| Crystal | System | Functional | Remark | Mean energy of the majority-spin Ge p level in the conduction band (above the valence band edge) [eV] | Bottom of the majority-spin Ge p level in the conduction band (above the valence band edge) [eV] | Top of the majority-spin Ge p level in the conduction band (above the valence band edge) [eV] | Filling of the majority-spin Ge p level in the conduction band [%] | Share on Ge of the majority-spin Ge p level in the conduction band [%] |
|---|---|---|---|---|---|---|---|---|
| P63mc phase of AlN incorporating 3.0×10²¹ Ge atoms per cm³ in place of 6.25% of its Al atoms | without spin-orbit coupling, periodic arrangement of neutral dopant atoms, undoped bulk r2SCAN cell dimensions | HSE06 on r²SCAN geometries | not checked against measurements; its carriers are neither clearly free nor bound | 6.47 | 6.08 | 6.58 | 0.0 | 28 |